Computed values

Compound, Symmetry, System, Functional, Remark, Result
AlNi, Pm-3m, "unsupported (111) film with a thickness of 3.06 nm, made, 37 atomic layers, both faces Al-terminated", r2SCAN, not checked against measurements, energy per atom relative to the bulk crystal at 0 K (excess atoms referenced to Al metal) 0.078 eV atom⁻¹; E_excess/A_nominal at 0 K (surplus atoms vs. metallic Al) 1.63 J/m2
bare rutile SnO2(110), -, "ordered monolayer of the thiol C12H26S (R-SH → RS* + H*, R = dodecyl, H* on a surface anion)", r²SCAN+rVV10 on rev-vdW-DF2 geometries, "not checked against measurements; sensitive to the slab's thickness; a small difference, which magnifies errors; at one density or more, the slab's gap closes, so charge may pass between its sides", ΔE_rxn per additional molecule for a coverage change from 3.11 to 4.66 nm⁻² (exothermic if negative) -1.1 eV
Ga2O3 with an amorphous structure, -, "Ga atom (bonded to 4 O at 1.83 to 1.86 Å), defect-free, quenched sample 1", r2SCAN, such values missed their lab check; a learned potential made the glass, ⁷¹Ga QCC (C_Q) -16.9 MHz; ηQ 0.58
otherwise H-covered Si(001) with a (2×1) reconstruction, -, "reaction SiH3CH3(g) → SiH3* + CH3* (dissociative adsorption) at the two atoms of one dimer (bare Ge and bare Ge), 2.36 nm² cell", ωB97M-V//r²SCAN+rVV10, not checked against measurements, adsorption energy before reaction (negative if bound) -0.57 eV; E(product) − E(separated reactants) -1.85 eV
"TiN(111), with a full layer of O in the places of the next N, after adsorbing 9.7 Cl per nm²", -, "reaction HCl(g) → Cl(surface) + 1/2 H2(g), 0.93 nm² cell", RPBE//r²SCAN+rVV10, "not checked against measurements; a rebuilt layer, which a real surface needn't reach", ΔEr averaged over coverage from 0 to this value -0.22 eV
the first intermediate in the aqueous cleavage of the Si-O bond of SiF3-OB(OH)3⁻ (a cluster model of borosilicate glass) by F⁻, -, "3 further explicit waters, etchant at 1 mol/L, associative path; at this point: adduct", B3LYP-D4/C-PCM, continuum solvation is poor at so high a charge, Si-O bond distance (bond to the leaving group) 1.618 Å
the reaction Ti(CH3CH(CH3)O)2* + H* → Ti(CH3CH(CH3)O)* + CH3CH(CH3)OH* on Si-terminated C49-TiSi2(021) (axes a < c < b), -, -, rev-vdW-DF2, this method puts whole depositions too far uphill; the surface itself rearranges, ΔrE for separately adsorbed species 1.23 eV
neutral complex [TiCl4(H2O)2] in water, -, "octahedral, singlet", B3LYP-D4/C-PCM with no outer waters, -, shortest Ti–Cl bond distance 2.249 Å; Ti–Cl bond length (max) 2.307 Å; distance between titanium and the coordinated water oxygen 2.177 Å